Simulation summary

hybrid DFT (HSE06) gives cubic K₂AgPdF₆ (No. 225) a calculated energy band gap of 0.00 eV. DFT (r2SCAN) predicts that YSb3O9 (P21/m) has an electric field gradient Vzz at Y of -3.72 ×10²¹ V/m² and an electric field gradient asymmetry η at the yttrium nucleus of 0.82. DFT (r2SCAN) predicts that LaNi2Au3 (P6/mmm) has a La-5d N(EF) per eV per La atom of 0.44, a La-4f N(EF) per eV per La atom of 0.048, a Ni-3d N(EF) per eV per Ni atom of 0.27 and an Au-5d N(EF) per eV per Au atom of 0.062. r2SCAN+rVV10 gives orthorhombic BaNiNpSe₃ (No. 63) a ρλ product along the least favorable axis of 237 ×10⁻¹⁶ Ω m² and a charge-current spin polarization Pj of 100 %. DFT (r2SCAN) gives hexagonal Ba₂Au₃In₆ (No. 189) an absorption cross section per unit volume of a small sphere in water from 400 to 700 nm of 18 μm²/μm³ and an absorption cross section per unit volume of a small sphere in water from 700 to 1350 nm of 5.2 μm²/μm³. r2SCAN+rVV10 gives tetragonal Sb₂OS₂ (No. 129) an effective mass of electrons of 0.24 mₑ. DFT (r2SCAN) predicts that rhombohedral CaAu₃Al₇ (No. 167) has a real part of the dielectric function at 633 nm of 4.2 and an imaginary dielectric function ε2(633 nm) of 29. DFT (r2SCAN) gives Pd3Zn2 (P4/mmm) a real part of the dielectric function at 633 nm of -8.0 and an imaginary dielectric function ε2(633 nm) of 14. hybrid DFT (HSE06) gives orthorhombic Sr₄RhTaO₈ (No. 65) a calculated energy band gap of 3.51 eV. r2SCAN + SOC predicts that monoclinic NaLi₃Th₂Se₆ (No. 12) has a valence-band spin splitting of 0.00 meV, a linear spin-splitting coefficient for holes of 0.00 eV Å, a spin-orbit-induced spin splitting in the conduction band of 0.00 meV and a conduction-band spin-splitting constant α of 0.00 eV Å. r2SCAN+U gives monoclinic La₂BiNiO₆ (No. 14) a heat of formation of -2.47 eV/atom. DFT (r2SCAN) gives tetragonal MoPd₅Ag₂ (No. 139) a bulk modulus B0 of 166 GPa. r2SCAN+U+rVV10 gives orthorhombic CrI₂F₂ (No. 65) a magnitude of e²qQ/h at the I site of 1107 MHz, a frequency of the uppermost I NQR line of 294 MHz, an electric field gradient Vzz at F of 8.44 ×10²¹ V/m² and an electric field gradient asymmetry η at the fluorine nucleus of 0.94. DFT (r2SCAN) predicts that tetragonal Fe₂RuZnC (No. 123) has a bulk modulus B0 of 192 GPa. DFT (r2SCAN) gives orthorhombic Mg₅NbIr₆ (No. 71) an unscreened plasma energy of the conduction electrons of 5.34 eV, a lowest principal unscreened plasma frequency of 4.66 eV, a lowest plasmon energy of 18.49 eV, an opaque-surface solar absorptance α_sol of 39 %, a T_vis of a 10 nm film of 22 % and a hyperbolic window width of 0.00 eV. DFT (r2SCAN) predicts that orthorhombic Li₄PdCd (No. 63) has a Pd 4d orbital occupancy per atom of 9.7, an occupied Pd 4d band centre relative to EF of -2.64 eV, a Cd 4d orbital occupancy per atom of 10 and an occupied Cd 4d band centre relative to EF of -8.99 eV. r2SCAN+rVV10 gives triclinic RbBiGe₂Cl₈ (No. 2) a calculated energy band gap of 2.94 eV. r2SCAN+rVV10 shifted to the HSE06 gap predicts that monoclinic SnGe₂Se₆ (No. 15) has a static refractive index n(0) of 2.74, an ε∞ of 7.52, a n(589 nm) of 3.22, a long-wavelength birefringence of 0.160, a double refraction for 589 nm light of 0.178 and a photon energy hν at the 1 per micron onset of direct absorption of 2.11 eV. DFT (r2SCAN) gives tetragonal LaRuAsF (No. 129) an imaginary part of the dielectric constant due to interband transitions at 3 eV of 6.7 and an imaginary part of the dielectric constant due to interband transitions at 5 eV of 8.6. r2SCAN+U gives monoclinic CaCrO₂I (No. 12) a distance to the convex hull of 124 meV per atom, a density of 4.01 g cm⁻³ and a DFT+SOC formation energy of -2.326 eV/atom. DFT (r2SCAN) predicts that monoclinic NaCaBe₂(BO₃)₂F (No. 9) has a hole effective mass along a of 2.6 mₑ and an effective mass of holes in the b direction of 2.6 mₑ. r2SCAN+rVV10 gives Cu2MgSnTe4 (I-4) an electric field gradient Vzz at Te of 43.4 ×10²¹ V/m² and an electric field gradient asymmetry η at the tellurium nucleus of 0.13. GW (G₀W₀@r2SCAN) predicts that monoclinic LiSmO₂ (No. 14) (remark: 4f levels left out) has a calculated energy band gap of 5.98 eV. DFT (r2SCAN) predicts that Y2FeAuC (P4/mmm) has a d ln M/d ln V of 1.01 and an inverse volume compressibility of 109 GPa.